First-principles data

According to harmonic transition-state theory on RPBE//rev-vdW-DF2, the bond scission of adsorbed BH₂OH that gives BHOH* and H* on ruthenium (0001) has a reactive sticking coefficient at 300 °C (log10) of 0.0.
According to harmonic transition-state theory on rev-vdW-DF2, the surface reaction NH₃* → NH₂* + H* over Rh(111) in the presence of 1.9 adsorbed acac groups per nm² (1.57 nm² cell, acac: acetylacetonate) (remark: this method missed its lab check on clean surfaces' barriers; any barrier to entering the layer is left out) has a log10(reaction probability per collision from the gas) at 300 °C, site blocking by the layer ignored of -3.7.